DFT results

gas-phase reaction Mo(CO)5 + SiH3OH → MoH(OSiH3)(CO)5, second reactant: a molecular model of a lone silanol, in its smallest model; surface modeled: silica by r²SCAN-D4//ωB97X-D3(BJ) (remark: not checked against measurements) => enthalpy of the singlet transition state relative to the separated reactants at 298 K 74.5 kJ mol⁻¹
pair of neutral F and Lu atoms in vacuum, lowest potential curve found, separated-atom asymptote set to zero by scalar-relativistic PBE0 (remark: not checked against measurements) => interatomic potential energy U(r) at r = 0.2 Å 10043.8 eV, interatomic potential energy U(r) at r = 0.25 Å 6133.6 eV, interatomic potential energy U(r) at r = 0.3 Å 3971.9 eV, interatomic potential energy U(r) at r = 0.35 Å 2642.6 eV, interatomic potential energy U(r) at r = 0.4 Å 1810.3 eV, interatomic potential energy U(r) at r = 0.45 Å 1279.4 eV
SiC (F-43m), Sc on Si's site at the antiphase boundary on (110), after sliding sideways from the ideal structure, charge -1 by r2SCAN (remark: not checked against measurements; the reference site may not be converged) => E_seg at the site nearest the fault plane, negative for binding 0.792 eV, E_seg at the most stable site near the fault, negative for binding -0.488 eV
NEt3 adsorbed on amorphous Si2N2O with 1.7 NH2, 3.4 OH and 3.4 NH per nm², not dissociated, surface concentration 0.85E14 cm-2 by r²SCAN+rVV10 (remark: one small patch, and a learned potential made the glass; the surface is metastable, as it has a lower form) => length of the shortest O-H···N H-bond, measured from the surface H atom to the acceptor 1.62 Å, largest adsorption-induced change in C-H bond length -0.016 Å, largest adsorption-induced change in C-N bond length 0.011 Å
Me2AlCl on F-terminated Si(111) (one F per top-layer Si atom), not dissociated, surface concentration 0.87E14 cm-2 by rev-vdW-DF2//r²SCAN+rVV10 (remark: not checked against measurements; an idealized termination; at best metastable, as a reacted form is lower in r2SCAN+rVV10) => adsorption energy relative to half a free dimethylaluminum chloride molecule, [AlMe2Cl]2 0.25 eV
La-doped layered hexagonal GaN (33.3% of cation sites, layers held flat), in-plane lattice fixed to that of wurtzite (0001) at 0% biaxial strain, one Ga32La16N48 special quasirandom structure by r2SCAN (remark: not checked against measurements) => a-axis lattice constant 3.445 Å, c-axis lattice parameter 6.048 Å
non-crystalline sp² BN, one Ar atom, transition-state structure in one cell's limiting constriction, whose centre lies 2.09 Å from the nearest atom of the undistorted network, shortest contact 2.32 Å from guest Ar to host B by r²SCAN+rVV10 (remark: the glass is a bond-switching model; bonds of the glass change; counted from a lower form of the glass; one of the path's saddles is unconfirmed, so the barrier may be too low) => net Bader charge of the argon atom -0.03 e, largest shift in position of a host atom 0.55 Å, host strain energy 1.90 eV
CH2CCHCH* on Si-terminated PtSi(011) (setting with b < a < c) by rev-vdW-DF2 => closest C(ads)–Si(surf) contact 1.86 Å, maximum C–H bond distance in the adsorbate 1.10 Å, longest C–C bond in the adsorbed species 1.47 Å
amorphous SiO2 with a surface OH concentration of 4.1 per nm², reaction O-H* + SiHCl3 → O-SiHCl2* + HCl (first ligand exchange), 1.45 nm² supercell by ωB97M-V//r²SCAN+rVV10 (remark: not checked against measurements; one patch of a glass that a learned potential made) => adsorption energy prior to reaction, negative for binding -0.68 eV, reaction energy after desorption of the gaseous product, relative to the separated reactants -0.32 eV, reaction energy ΔE, separated reactants → separated products, at the most favorable site found -0.60 eV, energy of the adsorbed products relative to the separated reactants, before desorption -0.64 eV, E_des of the gaseous product 0.32 eV
single water molecule incorporated molecularly or as two hydroxyl groups in amorphous indium gallium zinc oxide (In:Ga:Zn = 1:2:1), at a site beside a void where it rests at charge 0 as two hydroxyls, with O bonded to Zn at 2.02 Å, Ga at 2.05 Å, Ga at 2.05 Å, and O bonded to Zn at 2.03 Å, In at 2.12 Å by r2SCAN (remark: a learned potential made the glass; not checked against measurements, and a related check on crystals missed; one site in one model) => reaction energy for dissociation of the molecule into two hydroxyls -0.41 eV
pair of neutral Cl and Pb atoms in vacuum, lowest electronic state found, head-on collision, vs. center-of-mass energy by scalar-relativistic MP2 (remark: not checked against measurements) => turning-point distance for a collision energy of 300 eV 0.867 Å, turning-point distance for a collision energy of 1000 eV 0.625 Å, turning-point distance for a collision energy of 3000 eV 0.4356 Å
amorphous Ga2O3, Ga atom (bonded to 5 O at 1.88 to 2.05 Å) (the higher in coupling of 2 such), non-defective cell, melt-quench realization 3 by HSE06 on r²SCAN geometries (remark: such values missed their lab check; a learned potential made the glass) => C_Q(⁷¹Ga) 8.9 MHz
Ge(110) surface with each topmost Ge atom bonded to one H atom, etch step (*Ge)(*GeH)2GeH + HBr(g) → (*Ge)(*GeH)2GeBr + H2(g) (HBr replacing H), cell area 1.36 nm² by HSE06-D3(BJ)//r²SCAN+rVV10 with a CCSD(T) cluster correction (remark: not checked against measurements; includes a rearrangement after desorption) => desorption energy of the gas-phase product -0.60 eV
cubic yttrium oxide (Ia-3, No. 206), N–vacancy defect pair (NO–VY), charge-state-specific ground-state geometry by HSE06 (remark: not checked against measurements) => relaxation volume (charge state +1, electron reservoir at the VBM) 0.4 Å3, relaxation volume ΔV_rel of the +1 charge state, Fermi energy at the conduction band edge 5.0 Å3
an isolated pair of neutral V and Ge atoms, lowest electronic state found, relative to the separate atoms by scalar-relativistic Hartree-Fock (remark: not checked against measurements) => interatomic potential energy U(r) at r = 0.25 Å 7946.0 eV, interatomic potential energy U(r) at r = 0.3 Å 5160.0 eV, interatomic potential energy U(r) at r = 0.35 Å 3545.6 eV, interatomic potential energy U(r) at r = 0.4 Å 2516.9 eV, interatomic potential energy U(r) at r = 0.45 Å 1743.6 eV, interatomic potential energy U(r) at r = 0.5 Å 1236.2 eV
surface reaction cyclo[CCCHCHCHCH](a) → CCHCHCHCHC(a) on the Ir(111) facet by optB88-vdW//rev-vdW-DF2 (remark: the same calculation in rev-vdW-DF2 missed its lab check) => activation energy from the adsorbed reactant 1.08 eV
LaAl intermetallic (Cmcm, No. 63), DFT structure at the r2SCAN level, a axis longest and c shortest by HSE06 + Boltzmann transport with a constant mean free path (remark: not checked against measurements) => orbital magnetoresistance with the field perpendicular to the current (three-axis average, field × mean free path = 100 T nm) 6.8 %, orbital magnetoresistance with the field perpendicular to the current (three-axis average, field × mean free path = 1000 T nm) 140 %, longitudinal orbital MR ratio [ρ(B) − ρ(0)]/ρ(0) at Bℓ = 100 T nm, three-axis mean 2.2 %, longitudinal orbital MR ratio [ρ(B) − ρ(0)]/ρ(0) at Bℓ = 1000 T nm, three-axis mean 24 %
lutetium nickel silicide (LuNi2Si2) (I4/mmm, No. 139) by r²SCAN+SOC + Boltzmann transport (remark: the same calculation in r2SCAN missed its lab check) => electron-phonon resistivity at 295 K along [100] 21.0 micro-ohm cm, ρ_ph along the c axis at 295 K 11.6 micro-ohm cm, orientationally averaged phonon-limited resistivity at 295 K 16.5 micro-ohm cm
CH3Cl adsorbed on Ru/Si-terminated CsCl-type RuSi(110) by rev-vdW-DF2 => adsorption-induced change in zero-point energy 0.03 eV, sum of net atomic Bader charges over the adsorbate 0.04 e, change in work function due to adsorption of one adsorbate per 0.97 nm² -0.81 eV, highest unscaled harmonic adsorbate frequency ω_max 3086 1/cm
hydrogen-passivated silicon (001) 2×1 surface with one buried Ge atom just under the reaction site, reaction GeH4(g) + H* → GeH3* + H2(g) (exchange with a surface group; the molecule's Ge atom gives one of its own H atoms to the leaving group, and takes the surface's) at a surface Si atom, 2.36 nm² supercell by transition-state theory on ωB97M-V//r²SCAN+rVV10 with a CCSD(T) cluster correction (remark: not checked against measurements; a lower path may exist) => common logarithm of the barrier-crossing frequency per free site, in s⁻¹, from the gas at 1 Torr and 400 °C -10.0, common logarithm of the barrier-crossing frequency per free site, in s⁻¹, from the gas at 1 Torr and 600 °C -6.5, common logarithm of the barrier-crossing frequency per free site, in s⁻¹, from the gas at 1 Torr and 800 °C -4.3, common logarithm of the barrier-crossing frequency per free site, in s⁻¹, from the gas at 1 Torr and 1000 °C -2.7, log10(k/s⁻¹) from the adsorbed state at 400 °C -2.6, log10(k/s⁻¹) from the adsorbed state at 600 °C 1.1
the fourth intermediate in the aqueous cleavage of the Si-N bond of Si(NH2)2(OH)-NHSiH3 (a cluster model of silicon nitride) by acetic acid, 3 further explicit waters, etchant at 1 mol/L, associative path; at this point: adduct by ωB97M-V/SMD//B3LYP-D4 => Si(central)–N(leaving) Wiberg index 0.66, intrinsic atomic orbital (IAO) charge on the Si center 1.74 e, IAO partial charge of the leaving nitrogen atom -1.19 e
gas-phase reaction SiF3N(CH3)2 → CH3NCH2 + SiHF3 by rev-vdW-DF2//PBE0-D3(BJ) (remark: not checked against measurements) => ΔH_r(T = 298 K) 154.2 kJ mol⁻¹
PdSi (Pnma), randomly placed Pd vacancies, 6.2 per 100 lattice sites, or 12% of the Pd sites by r²SCAN on PBEsol geometries (remark: a cell changed shape, which a film might not allow) => density of states at the Fermi level 0.26 states/(eV atom)
surface reaction Mo(CH2CHCHCH2)* + O* = Mo* + CH2CHCH(CH2)O* on the (110) facet of Mo by harmonic transition-state theory on rev-vdW-DF2 (remark: this method missed its lab check on barriers; the path may rise further; a much lower path may exist; only an estimate, as no saddle converged) => log10 of the forward reaction rate per site in s⁻¹ at unit coverages and 200 °C -18.3, log10 of the forward reaction rate per site in s⁻¹ at unit coverages and 300 °C -12.8, log10 of the forward reaction rate per site in s⁻¹ at unit coverages and 400 °C -9.0, log10 k_b (s⁻¹ per site, unit coverages) at 300 °C 4.7
isolated system of two neutral sulfur atoms, most stable electronic state found within the spin-unrestricted approach by scalar-relativistic MP2 (remark: unlike r2SCAN's) => 2M_S at R = 0.4 Å 2, 2M_S at R = 0.45 Å 2, 2M_S at R = 0.5 Å 2, 2M_S at R = 0.6 Å 2, 2M_S at R = 0.7 Å 2
pair of neutral Ga and Ir atoms in vacuum, lowest electronic state found, head-on collision, vs. center-of-mass energy by scalar-relativistic Hartree-Fock (remark: not checked against measurements; lacks spin-orbit coupling, which matters here) => turning-point distance for a collision energy of 1 eV 1.972 Å, turning-point distance for a collision energy of 3 eV 1.832 Å, turning-point distance for a collision energy of 10 eV 1.627 Å, turning-point distance for a collision energy of 30 eV 1.402 Å, turning-point distance for a collision energy of 100 eV 1.132 Å
gas-phase dissociative electron attachment e⁻ + 1-C6H12 → CH3CH2CHCH2CHCH2 + H⁻, parent molecule: 1-hexene by ωB97M-V//ωB97X-D3(BJ) (remark: not checked against measurements) => thermochemical threshold at 0 K 3.44 eV
homogeneous gas-phase protolytic reaction between TiF4 and CH3OH producing Ti(CH3O)F3 and HF by CCSD(T)//ωB97X-D3(BJ) (remark: the same calculation in ωB97M-V missed its lab check on transition metals' reaction enthalpies) => ΔH_r(T = 298 K) 10.2 kJ mol⁻¹
SnCl4 on clean C54-TiSi2(001), not dissociated, surface concentration 0.64E14 cm-2 by r²SCAN+rVV10 (remark: not checked against measurements; partly dissociated, with a bond stretched by over 18%; the thin slab distorts; the surface is metastable, as it has a lower form; at best metastable, as a reacted form is lower in r2SCAN+rVV10) => adsorption energy, defined as E(adsorbate/surface) − E(surface) − E(free adsorbate) -4.84 eV
vacant O site near the interface of the HfO2/SiO2 stack on the (001) face of Si, 1.1 Å into the amorphous HfO2 from interface 2, the first interface of SiO2 with HfO2, total charge 0, reaction: the O vacancy + H2 → 2 H on its cations by r²SCAN+rVV10 (remark: one path at one site in one model; the H2 is bound to the site; a doubtful saddle; no saddle lies above both ends; not checked against measurements) => apparent activation energy relative to the separated neutral site and gas-phase H2 0.63 eV
a-InGaZnO4 at a low density of 5.24 g/cm³, O atom (bonded to 1 In, 1 Ga and 1 Zn; 3.15 Å from the defect) at an O vacancy (charge 0; the missing O was bonded to 1 In, 1 Ga and 1 Zn; nearest metals Zn at 1.6 Å, Ga at 1.8 Å, In at 2.5 Å, Zn at 2.6 Å and In at 3.1 Å) by HSE06 on r²SCAN geometries (remark: such values missed their lab check; a learned potential made the glass) => ¹⁷O quadrupole coupling constant (C_Q) 5.60 MHz
(0001) slab in vacuum with 6 cation layers cleaved from bulk wurtzite AlN (space group P6_3mc), 2×2 cell, with 1 × (N³⁻ added on the positive face and N³⁻ taken off on the negative face) per 33 Å² cell by r²SCAN+rVV10 (remark: not checked against measurements) => average cation Bader charge in cation layer 1 (counted from the positive polar surface) 2.37 e, average cation Bader charge in cation layer 2 (counted from the positive polar surface) 2.41 e, average cation Bader charge in cation layer 3 (counted from the positive polar surface) 2.42 e, average cation Bader charge in cation layer 4 (counted from the positive polar surface) 2.42 e, average cation Bader charge in cation layer 5 (counted from the positive polar surface) 2.42 e, average cation Bader charge in cation layer 6 (counted from the positive polar surface) 2.29 e